Calculated properties

tetragonal Mg<sub>5</sub>Zn<sub>2</sub>In in I4/mcm, tetragonal
functional: r2SCAN meta-GGA
single-crystal elastic constant C11: 76.9 GPa
single-crystal elastic constant C12: 31.0 GPa
single-crystal elastic constant C13: 36.6 GPa
single-crystal elastic constant C33: 59.0 GPa
single-crystal elastic constant C44: 18.6 GPa
single-crystal elastic constant C66: 18.4 GPa